First-principles data

| formula | system | method | remark | result |
|---|---|---|---|---|
| the gas-phase reaction Ba(MeCp)2 → Ba(MeCp) + MeCp | - | a collision-limit estimate on ωB97M-V//PBE0-D3(BJ) | not checked against measurements | common logarithm of an upper bound on the high-pressure-limit rate constant in s⁻¹ at 200 °C -21.1; common logarithm of an upper bound on the high-pressure-limit rate constant in s⁻¹ at 300 °C -13.9; common logarithm of an upper bound on the high-pressure-limit rate constant in s⁻¹ at 400 °C -8.9 |
| gas-phase reaction ZrCl(NH2)3 → Zr(NH2)3 + Cl | - | a collision-limit estimate on CCSD(T)//PBE0-D3(BJ) | not checked against measurements | common logarithm of an upper bound on the high-pressure-limit rate constant in s⁻¹ at 200 °C -38.9; common logarithm of an upper bound on the high-pressure-limit rate constant in s⁻¹ at 300 °C -29.2; common logarithm of an upper bound on the high-pressure-limit rate constant in s⁻¹ at 400 °C -22.4 |
| the gas-phase reaction Ta(NtBu)Et3 → Ta(NtBu)Et2 + Et | - | a collision-limit estimate on ωB97M(2)//PBE0-D3(BJ) | not checked against measurements | common logarithm of an upper bound on the high-pressure-limit rate constant in s⁻¹ at 200 °C -15.2; common logarithm of an upper bound on the high-pressure-limit rate constant in s⁻¹ at 300 °C -9.2; common logarithm of an upper bound on the high-pressure-limit rate constant in s⁻¹ at 400 °C -4.9 |
| gas-phase reaction Al(iPr)Cl2 → AlCl2 + iPr | - | a collision-limit estimate on PBE0-D3(BJ) | not checked against measurements | common logarithm of an upper bound on the high-pressure-limit rate constant in s⁻¹ at 200 °C -12.5; common logarithm of an upper bound on the high-pressure-limit rate constant in s⁻¹ at 300 °C -7.0; common logarithm of an upper bound on the high-pressure-limit rate constant in s⁻¹ at 400 °C -3.1 |
| gas-phase reaction AsBr → As + Br | - | a collision-limit estimate on r2SCAN-D4//PBE0-D3(BJ) | not checked against measurements | common logarithm of an upper bound on the high-pressure-limit rate constant in s⁻¹ at 200 °C -15.4; common logarithm of an upper bound on the high-pressure-limit rate constant in s⁻¹ at 300 °C -10.2; common logarithm of an upper bound on the high-pressure-limit rate constant in s⁻¹ at 400 °C -6.6 |
| gas-phase reaction [AlH2(NEtMe)]2 → 2 AlH2(NEtMe) | - | a collision-limit estimate on r2SCAN-D4//PBE0-D3(BJ) | not checked against measurements | common logarithm of an upper bound on the high-pressure-limit rate constant in s⁻¹ at 200 °C -4.6; common logarithm of an upper bound on the high-pressure-limit rate constant in s⁻¹ at 300 °C -0.2; common logarithm of an upper bound on the high-pressure-limit rate constant in s⁻¹ at 400 °C 2.9 |
| the gas-phase reaction InCl2(NEtMe) → InCl2 + NEtMe | - | a collision-limit estimate on CCSD(T)//PBE0-D3(BJ) | not checked against measurements | common logarithm of an upper bound on the high-pressure-limit rate constant in s⁻¹ at 200 °C -6.8; common logarithm of an upper bound on the high-pressure-limit rate constant in s⁻¹ at 300 °C -2.2; common logarithm of an upper bound on the high-pressure-limit rate constant in s⁻¹ at 400 °C 1.1 |
| gas-phase reaction BMe3(NHMe2) → BMe3 + HNMe2 | - | a collision-limit estimate on ωB97M(2)//PBE0-D3(BJ) | not checked against measurements | common logarithm of an upper bound on the high-pressure-limit rate constant in s⁻¹ at 200 °C 10.9; common logarithm of an upper bound on the high-pressure-limit rate constant in s⁻¹ at 300 °C 12.4 |
| gas-phase reaction TaCl2(OiPr)3 → TaCl2(OiPr)2 + OiPr | - | a collision-limit estimate on PBE0-D3(BJ) | not checked against measurements | common logarithm of an upper bound on the high-pressure-limit rate constant in s⁻¹ at 200 °C -25.1; common logarithm of an upper bound on the high-pressure-limit rate constant in s⁻¹ at 300 °C -17.1; common logarithm of an upper bound on the high-pressure-limit rate constant in s⁻¹ at 400 °C -11.4 |
| gas-phase reaction TiCp2F2 → TiCp2F + F | - | a collision-limit estimate on ωB97M(2)//PBE0-D3(BJ) | not checked against measurements | common logarithm of an upper bound on the high-pressure-limit rate constant in s⁻¹ at 200 °C -33.1; common logarithm of an upper bound on the high-pressure-limit rate constant in s⁻¹ at 300 °C -24.2; common logarithm of an upper bound on the high-pressure-limit rate constant in s⁻¹ at 400 °C -18.0 |
| gas-phase reaction Co(MeCp)(C4H6) → Co(C4H6) + MeCp | C4H6: butadiene | a collision-limit estimate on ωB97M-V//PBE0-D3(BJ) | not checked against measurements; unsure, as CCSD(T) disagrees; a ground state's spin is unsure | common logarithm of an upper bound on the high-pressure-limit rate constant in s⁻¹ at 200 °C -19.9; common logarithm of an upper bound on the high-pressure-limit rate constant in s⁻¹ at 300 °C -12.7; common logarithm of an upper bound on the high-pressure-limit rate constant in s⁻¹ at 400 °C -7.6 |
| gas-phase reaction BCpCl2 → BCl2 + Cp | - | a collision-limit estimate on ωB97M-V//PBE0-D3(BJ) | not checked against measurements | common logarithm of an upper bound on the high-pressure-limit rate constant in s⁻¹ at 200 °C -20.7; common logarithm of an upper bound on the high-pressure-limit rate constant in s⁻¹ at 300 °C -13.7; common logarithm of an upper bound on the high-pressure-limit rate constant in s⁻¹ at 400 °C -8.8 |